First-principles data

ωB97M-V/C-PCM//B3LYP-D4 run on the aqueous cleavage of the Si-O bond of Si(OH)3-OSiH3 (a cluster model of SiO2) by HF with acetic acid, 3 further explicit waters, etchant at 1 mol/L, its parts already together, associative path (remark: this method missed its lab check; a structure keeps a stray imaginary mode) finished: Gibbs energy of the second intermediate relative to the separated reactants (adduct, 25 °C) = 18.2 kJ/mol
PBE0-D3(BJ)/SMD//B3LYP-D4 run on aqueous Si-F bond hydrolysis in the fluorinated SiO2 cluster model Si(OSiH3)3-F with H3PO4 assistance, associative pathway, 3 additional explicit waters, etchant concentration 1 mol/L (remark: this method missed its lab check; a structure keeps a stray imaginary mode) finished: Gibbs energy of the second intermediate relative to the separated reactants (adduct, 25 °C) = 60.6 kJ/mol